Computed values

With PBEsol, we obtain for MgZn3STe3 in R3m a frequency of the lowest Γ-point optical mode (negative values denote imaginary frequencies) of 54.60 1/cm. Calculations on LaAgOSe in P4/nmm (-1% uniaxial strain along [001]) with HSE06 yield a frequency of the lowest Γ-point optical mode (negative values denote imaginary frequencies) of 45.35 1/cm. Calculations on CsRbCd2Bi2 in P4mm (on the lattice of CsRbMg2Bi2) with r²SCAN yield a frequency of the lowest Γ-point optical mode (negative values denote imaginary frequencies) of 11.68 1/cm. With MACE-MPA-0 (machine-learned potential), we obtain for As2 B5 Bi2 Sb1 in R3m, rhombohedral (ε_biax = +2% in the (0001) plane) a frequency of the lowest Γ-point optical mode (negative values denote imaginary frequencies) of 42.27 1/cm. With GFN1-xTB (tight binding), we obtain for GaAl4P2As3 in I-4m2 a frequency of the lowest Γ-point optical mode (negative values denote imaginary frequencies) of 55.84 1/cm. With HSE06, we obtain for HfSiO4 in I41/amd (+0.5% uniaxial strain along [001]) a frequency of the lowest Γ-point optical mode (negative values denote imaginary frequencies) of 151.8 1/cm. Calculations on Cu1 Hf1 In1 Ni1 in F-43m, cubic with PBEsol yield a frequency of the lowest Γ-point optical mode (negative values denote imaginary frequencies) of 131.6 1/cm, an electron-phonon mass enhancement parameter λ of 0.276 and a conduction-electron mean free path at room temperature of 7.420 nm. Calculations on IrRhPt10 in I4/mmm (+3% biaxial strain in the (001) plane) with PET-OMAD-S (machine-learned potential) yield a frequency of the lowest Γ-point optical mode (negative values denote imaginary frequencies) of 60.81 1/cm. Calculations on B1 Cu1 S1 Se1 in Cc, monoclinic with PBEsol yield a frequency of the lowest Γ-point optical mode (negative values denote imaginary frequencies) of 86.77 1/cm. Calculations on HgCdSe2 in R3m with r²SCAN yield a frequency of the lowest Γ-point optical mode (negative values denote imaginary frequencies) of 18.52 1/cm. With HSE06, we obtain for Pd1 Zn2 in P-3m1, trigonal a frequency of the lowest Γ-point optical mode (negative values denote imaginary frequencies) of 93.73 1/cm. With PET-OMat-S (machine-learned potential), we obtain for Ga2 Sb1 Se1 in R-3m, rhombohedral a frequency of the lowest Γ-point optical mode (negative values denote imaginary frequencies) of 59.59 1/cm. Calculations on Cd1 Mg2 O4 Zn1 in Cm, monoclinic with r²SCAN yield a frequency of the lowest Γ-point optical mode (negative values denote imaginary frequencies) of 74.32 1/cm, an average electronic part of the relative permittivity of 3.649 and a static refractive index n(0) averaged over directions of 1.910. Calculations on Hf1 Pt2 S1 Se5 in P3m1, trigonal (cell parameters taken from TiPt2SSe5) with r2SCAN+D3(BJ) yield a frequency of the lowest Γ-point optical mode (negative values denote imaginary frequencies) of 25.04 1/cm. With PBEsol, we obtain for Mg1 S1 in P63mc, hexagonal a frequency of the lowest Γ-point optical mode (negative values denote imaginary frequencies) of 43.43 1/cm, a mean κ_lat (T = 300 K) of 21.43 W/(m·K), a κ_lat ⊥ c at room temperature of 23.54 W/(m·K), a c-axis lattice thermal conductivity at room temperature of 17.21 W/(m·K) and a κ_l,avg (300 K, no isotope scattering) of 22.29 W/(m·K). Calculations on I2 O1 Sr2 in Ibam, orthorhombic (ε_biax = -1% in the (100) plane) with PBEsol yield a frequency of the lowest Γ-point optical mode (negative values denote imaginary frequencies) of 46.37 1/cm, an average electronic part of the relative permittivity of 4.116 and a static refractive index n(0) averaged over directions of 2.029. With PBEsol, we obtain for Ca3ZnO4 in Cmmm a frequency of the lowest Γ-point optical mode (negative values denote imaginary frequencies) of -31.63 1/cm, an average electronic part of the relative permittivity of 4.251 and a static refractive index n(0) averaged over directions of 2.062. Calculations on Cs2 Se3 Ti1 in Cmcm, orthorhombic ((010)-plane biaxial strain: +2%, cell clamped out of plane) with HSE06 yield a frequency of the lowest Γ-point optical mode (negative values denote imaginary frequencies) of 27.28 1/cm. Calculations on Bi1 Rb1 Se1 Te1 in R3m, rhombohedral (cell parameters taken from RbBiSTe) with r²SCAN yield a frequency of the lowest Γ-point optical mode (negative values denote imaginary frequencies) of 56.63 1/cm, an average electronic part of the relative permittivity of 9.160 and a static refractive index n(0) averaged over directions of 3.027. With r²SCAN, we obtain for N3 V4 in I4/mmm, tetragonal a frequency of the lowest Γ-point optical mode (negative values denote imaginary frequencies) of 37.21 1/cm. Calculations on O1 Ta1 in R-3m, rhombohedral (cell parameters taken from VO) with r²SCAN yield a frequency of the lowest Γ-point optical mode (negative values denote imaginary frequencies) of 448.6 1/cm. Calculations on rutile PbO2 (ε_biax = +0.5% in the (110) plane) with SG4 yield a frequency of the lowest Γ-point optical mode (negative values denote imaginary frequencies) of 28.89 1/cm. With PET-OMat-S (machine-learned potential), we obtain for Hf1 N3 Y2 in P-3m1, trigonal a frequency of the lowest Γ-point optical mode (negative values denote imaginary frequencies) of 102.4 1/cm. Calculations on Ca2 O8 Zr3 in C2/m, monoclinic with SevenNet-0 (machine-learned potential) yield a frequency of the lowest Γ-point optical mode (negative values denote imaginary frequencies) of 100.8 1/cm.